Computed values

Calculations on Se substituting for Te in Al2GeTe (space group I-42d) (1 in 10) with HSE yield a calculated largest eigenvalue gap in the neighborhood of the Fermi level of 1.669 eV and a calculated energy gap between occupied and unoccupied states of 1.669 eV.
Calculations on LiZrCu$_3$Au (space group R3m) with MS0 (remark: doubtful: the cell and its end members may not have kept one structure) yield a mixing energy relative to LiZrCu$_4$ and LiZrAu$_4$ in the F$\bar{4}$3m structure of -65.03 meV atom⁻¹.
With LAK, we obtain for Hf2Ir6B (space group Fm-3m) a D(E) averaged from about 0.4 eV below to about 0.4 eV above E$_F$ of 0.333 states/eV per atom.
With r²SCAN, we obtain for the (100) surface of RbLi2F3 (space group Immm) (5.8 Å film) a VBM depth below vacuum of 7.10 eV.
Calculations on Na$_2$LaBiTe$_4$ (space group P2/m) with DD-r²SCANH yield a calculated largest eigenvalue gap in the neighborhood of the Fermi level of 2.082 eV and a calculated energy gap between occupied and unoccupied states of 2.082 eV.
Calculations on Ni substituting for Pd (10-fold site) in CaPd12 (space group P6/mmm) (1 in 36) with GAM (remark: doubtful: it includes the strain energy of another functional's geometry) yield a substitution energy of -0.06 eV.
Calculations on ZrPd$_3$Ge$_2$ (space group Pmc2$_1$) with HSE yield a D(E) averaged from about 0.4 eV below to about 0.4 eV above E$_F$ of 0.408 states/eV per atom.
Calculations on the (001) face of AgPbAsS$_3$ (space group P2$_1$/c) (3.6 Å thick film) with HSE yield a calculated bandgap energy of 2.37 eV.
Calculations on ordered PbSi$_{2.5}$Ge$_{1.5}$O$_9$ (space group Pm) with r²SCAN yield a mass per unit volume of 4.977 g/cm³, a mean nearest-neighbor separation of 1.735 Å, a unit-cell parameter a of 6.431 Å, a b-axis lattice constant of 9.616 Å, a cell length c of 6.529 Å and a ∠(a, c) of the conventional cell of 118.8 deg.
With HSE, we obtain for MgPb$_3$S$_2$Se$_2$ (space group R$\bar{3}$m) a calculated bandgap energy of 0.66 eV.
Calculations on the (11$\bar{2}$0) face of Hf$_4$AuSnN$_2$ (space group P$\bar{6}$m2) (4.8 Å thick film) with r²SCAN yield an electron work function of 3.55 eV.
Calculations on substitutional Hf on the Nb site in ordered CrTa$_{0.5}$Nb$_{0.5}$C$_2$ (space group R$\bar{3}$m) (1 of 4 replaced) with r²SCAN yield a D(E) averaged from about 0.4 eV below to about 0.4 eV above E$_F$ of 0.374 states/eV per atom, a spin polarization near E$_F$ of 23.53 % and a maximum local spin moment of 2.191 Bohr magnetons.
Calculations on Bi substituting for Te (site 1 of 3) in Hf2TiSe3Te3 (space group P3m1) (1 in 12) with r²SCAN+D3(BJ) yield a unit-cell parameter a of 3.767 Å, a cell length c of 19.62 Å, a mean distance between the dopant and its 3 nearest neighbours of 3.041 Å and a change in average atomic volume of -0.306 %.
With DFT-LDA, we obtain for a freestanding sheet of Ti$_2$CF$_2$ MXene (3 monolayers) a D(E) averaged from about 0.2 eV below to about 0.2 eV above E$_F$ of 0.363 states/eV per atom.
With r²SCAN, we obtain for neutral Sb on the As site in ordered GaP$_{0.2}$As$_{0.4}$Sb$_{0.4}$ (space group I$\bar{4}$m2) (periodic cell with 30 atoms) an average displacement of first-nearest-neighbor atoms away from the defect site of 0.130 Å and a maximum change in position of a host atom of 0.145 Å.
With PET-OMat-S (machine-learned potential), we obtain for Na$_3$SbCo$_2$O$_6$ (space group C2/m) (remark: without LO-TO splitting) an ω$_{max}$(Γ) of 579 cm^-1.